First-principles data

## non-crystalline HfO₂ layer over a non-crystalline Al₂O₃ underlayer, O atom (bonded to 1 Al at 1.77 Å and 2 Hf at 2.03 to 2.17 Å; 0.2 Å into the amorphous Al2O3 from the interface) in a stack
PBEsol ΔSCF on HSE06 geometries results
remark: atoms' shifts narrowly missed their lab check; one small model of the interface; the band offset between the layers probably has the wrong sign
core-level O 1s binding-energy shift (relative to the mean line inside the amorphous HfO2): 0.14 eV
initial-state part of the O 1s shift (relative to the mean line inside the amorphous HfO2): -0.21 eV
final-state (screening) part of the O 1s shift (relative to the mean line inside the amorphous HfO2): 0.35 eV

## fifth intermediate in the aqueous cleavage of the Si-N bond of SiF3-N(SiH3)2 (a cluster model of silicon nitride) by H2PO4⁻, 3 further explicit waters, etchant at 1 mol/L, associative path; at this point: adduct
B3LYP-D4/C-PCM results
Si-N distance (bond to the leaving group): 1.998 Å

## Rh on W's site in amorphous W4N, mean over sites
PBEsol on r2SCAN geometries results
remark: not checked against measurements; a learned potential made the glass; some hops differ from the host atom's; sites were chosen for an easy hop of the host's atom
binding energy to a neighbouring W vacancy (positive if they attract): 0.07 eV
activation energy of the vacancy hop relative to W's own (barrier difference less binding): -0.14 eV

## wurtzite GaN doped with 8.33% In on the cation sites, (0001) film at +1% biaxial strain, one quasi-random Ga44In4N48 cell, single domain
r2SCAN meta-GGA results
remark: the same calculation in r2SCAN+rVV10 missed its lab check
piezoelectric constant d33,f of a clamped film (along its normal): 2.52 pm/V